First-principles data

[r2SCAN+rVV10] potassium dithiomolybdate(001) slab (C2/c), film 4.1 angstroms in thickness: calculated band gap = 2.9 eV
[MACE-MPA-0 (machine-learned potential)] AgBiSb2Te4 (I4/mmm): heat of formation = -0.1 eV atom⁻¹